{"formula": "cubic CoAl", "sg": "No. 221", "case": "V_Al–C complex, C coordinated by 4 Co and 1 Al, vacancy formation energy included, C referenced to diamond and removed Al to elemental Al", "xc": "r²SCAN", "remark": "not checked against measurements; run without spin, though r2SCAN would give the crystal moments", "solution energy (without zero-point energy) [eV]": 4.70}